DFT results

r²SCAN predicts that Ni2YbSi2 (I4/mmm) (under biaxial strain of +1.5% in the (100) plane) (remark: doubtful: two programs disagree under PBEsol) has a N(E) within ~0.2 eV of EF of 1.353 states/eV per atom.
HSEsol+SOC gives rhodium aluminide (RhAl) (P4mm) a N(E) within ~0.2 eV of EF of 0.419 states/eV per atom.
HSE06 predicts that SnGaBa2 (Amm2) has a N(E) within ~0.2 eV of EF of 0.583 states/eV per atom and a mean carrier speed at the Fermi energy of 2.553 10⁵ m/s.
PBEsol predicts that Zr2MoAu (Fm-3m) has a N(E) within ~0.2 eV of EF of 0.778 states/eV per atom and a mean carrier speed at the Fermi energy of 4.258 10⁵ m/s.
HSEsol gives ZnPtYLa (Amm2) a N(E) within ~0.2 eV of EF of 0.718 states/eV per atom and a mean carrier speed at the Fermi energy of 3.472 10⁵ m/s.
r²SCAN gives RuTa (P4/nmm) a N(E) within ~0.2 eV of EF of 0.764 states/eV per atom, a mean carrier speed at the Fermi energy of 3.628 10⁵ m/s, a polarization-averaged intraband plasma energy of 4.824 eV, an unscreened plasma energy in the basal plane of 5.358 eV, a Drude plasma frequency for light polarized along c of 3.522 eV and a direction-averaged resistivity scaling figure of merit (ρ0λ) of 10.25 10⁻¹⁶ Ω m².
PBEsol predicts that Nb6NiPt (Pm-3) has a N(E) within ~0.2 eV of EF of 1.146 states/eV per atom, a shear modulus (VRH average) of 87.44 GPa, an isotropic Young's modulus in the Voigt–Reuss–Hill (VRH) scheme of 230.4 GPa, an elastic modulus C11 of 394.1 GPa, an elastic modulus C12 of 118.2 GPa and an elastic modulus C44 of 63.90 GPa.
LDA gives Cu2ZrGe (Fm-3m) a N(E) within ~0.2 eV of EF of 0.382 states/eV per atom and a mean carrier speed at the Fermi energy of 5.337 10⁵ m/s.
AM05 gives MnCr3Ta2 (R-3m) a N(E) within ~0.2 eV of EF of 1.381 states/eV per atom.
PBEsol predicts that zirconium ditelluride (ZrTe2) (C2/m) has a N(E) within ~0.2 eV of EF of 0.314 states/eV per atom, a shear modulus (VRH average) of 27.92 GPa, an isotropic Young's modulus in the Voigt–Reuss–Hill (VRH) scheme of 67.31 GPa, a Poisson's ratio (Voigt–Reuss–Hill average) of 0.205, a polycrystalline longitudinal elastic wave velocity vl of 3.388 km/s and a polycrystalline transverse sound velocity of 2.063 km/s.
revTPSS gives L12 Pd3Ti (Pm-3m) a N(E) within ~0.2 eV of EF of 0.529 states/eV per atom and a mean carrier speed at the Fermi energy of 2.162 10⁵ m/s.
HSE06 predicts that TaNb2Cr2Mo (Cmmm) has a N(E) within ~0.2 eV of EF of 0.594 states/eV per atom.